Crystal, Case, Method, Remark, ¹⁷O quadrupole coupling constant (C_Q) [MHz]
glassy InGaZnO4, "O atom (bonded to 1 In, 1 Ga and 1 Zn at 1.89 to 2.18 Å), quenched structure 5, no defects", HSE06 on r2SCAN geometries, such values missed their lab check; a learned potential made the glass, 3.74